At the HSE level, Ba12HgPt5O18 (barium mercury platinum oxide) [P-1] shows a crystal density of 8.06 g/cm3 and an E_hull (compound itself excluded from the hull) of 14 meV per atom.
Experimentally, AgI (phase not stated) has a density of 5.7 g/cm³ (298 K) and a cohesive energy of 2.3 eV per atom. According to r2SCAN+rVV10, AgI [Fm-3m] has a crystal density of 6.97 g/cm3, an E_hull (compound itself excluded from the hull) of 13 meV per atom and an E_coh of 2.57 eV per atom.
According to r²SCAN, PdZr7W16O64 (palladium zirconium tungsten oxide) [R3] has a crystal density of 5.11 g/cm3, an E_hull (compound itself excluded from the hull) of 61 meV per atom and an E_coh of 6.54 eV per atom.
At the r²SCAN level, CuIr8O18 (copper iridium oxide) [P2/m] shows a crystal density of 10.09 g/cm3, an E_hull (compound itself excluded from the hull) of 43 meV per atom, an E_coh of 5.02 eV per atom and a N(E_F) of 0.43 per eV per atom.
At the r2SCAN+rVV10 level, NaMgSb [P4/nmm] shows a crystal density of 3.46 g/cm3, an E_hull (compound itself excluded from the hull) of -121 meV per atom and an E_coh of 2.56 eV per atom.
At the r2SCAN+rVV10 level, TlIn2F7 (thallium indium fluoride) [C2/m] shows a crystal density of 6.39 g/cm3, an E_hull (compound itself excluded from the hull) of -8 meV per atom and an E_coh of 4.08 eV per atom.
According to r²SCAN, BaHfN2 (barium hafnium nitride) [P4/nmm] has a crystal density of 7.97 g/cm3, an E_hull (compound itself excluded from the hull) of -115 meV per atom and an E_coh of 6.07 eV per atom.
At the r²SCAN level, YBeSiN3 [Cc] shows a crystal density of 4.08 g/cm3, an E_hull (compound itself excluded from the hull) of 84 meV per atom and an E_coh of 5.99 eV per atom.